Calculated properties

With r²SCAN+rVV10, we obtain for a surface N atom (bonded to H and 2 Si; 0.3 Å below the adsorbate-free surface's top heavy atom) beside reacted HCl (split into Cl (on Si) and H (on N)) on bare β-Si₃N₄ (0001) surface (coverage 0.67 per nm²) (remark: the surface is metastable, as it has a lower form; other products may be lower) a N-H bond distance of 1.01 Å, a shortest N–Si bond length of 1.71 Å and a N-Si bond length (max) of 1.72 Å.